Simulation summary

Task: estimate the r2SCAN meta-GGA result for Cr2NiB2 (Immm).
Answer: formation energy from the elements -0.34 eV atom⁻¹

Task: estimate the r2SCAN meta-GGA result for Ta3Co4Si2 (Cm).
Answer: ρ 12.24 g/cm³, energy relative to competing phases 39 meV/atom, cohesive energy E_c 6.25 eV atom⁻¹ and DOS at E_F 0.77 per eV per atom

Task: estimate the PBE0 result for CuMn2Sn2O6(OH)4 (P2_1/c).
Answer: calculated electronic band gap 4.03 eV

Q: What does r2SCAN+rVV10 give for UCuPO (P4/nmm)?
A: The calculated smallest direct gap is 0.09 eV.